Simulation summary

Sr-La-Ag-Ga compound SrLaAg$_{2}$Ga$_{2}$ (space group P-3m1), +1.2% uniaxial strain along [11-20] | PET-OMAD-S (machine-learned potential) | energy difference ΔE with respect to the unstrained lattice 0.816 meV atom⁻¹ | uniaxial stress (+ tensile, − compressive) 0.870 GPa
beryllium monosulfide (BeS) (space group P-3m1), -3% biaxial strain in the (0001) plane | DD-PBE0 | calculated band gap 5.05 eV; vs measured: unstrained BeS (F-43m): band gap 5.5 eV
V-Zn-Au compound V$_{6}$ZnAu (space group Pm-3) | r2SCAN+rVV10 | atomic volume 13.7 Å3/atom
Cu$_{2}$MgGeSSe$_{3}$ (space group Cm), at 2 GPa | DFT-PBEsol | calculated direct gap E$_{g}$,dir 0.363 eV
InSiTe$_{2}$S (space group C2) | HSE06+D3(BJ) | direction-averaged hole mass m$_{h}$ (harmonic mean) 0.461 m_e | G$_{H}$ 20.48 GPa | E$_{Hill}$ 51.53 GPa | largest normal-mode wavenumber at the simulation cell's Brillouin-zone center 549.4 cm-1 | mixing energy relative to InSiTe$_{3}$ and InSiS$_{3}$ in the P-31m structure 16.07 meV atom⁻¹ | VRH Poisson's ratio 0.258
vanadium tetraphosphide (VP$_{4}$) (space group C2/c) | r2SCAN+rVV10 | density of states within about 0.2 eV of the Fermi energy 0.451 states/eV per atom
Hf-Pd-Au compound Hf$_{2}$PdAu$_{3}$ (space group P4mm) | vdW-DF-cx | density of states within about 0.4 eV of the Fermi energy 0.329 states/eV per atom
In$_{5}$N$_{4}$As (space group Imm2) | PET-OMat-S (machine-learned potential) | bulk elastic modulus 97 GPa